DFT results

When Ru(PF$_{3}$)$_{5}$ adsorbed on PF$_{3}$-precovered Ru(0001) with 1.9 PF$_{3}$ per nm² (simulation cell of 1.59 nm² in the surface plane) is calculated with optB88-vdW//rev-vdW-DF2 (remark: the same calculation in rev-vdW-DF2 missed its lab check on clean surfaces), the E$_{ads}$ (negative if bound) is -0.99 eV and the change in adsorbate binding energy from the clean surface (positive = weakened, negative = strengthened) is -0.25 eV.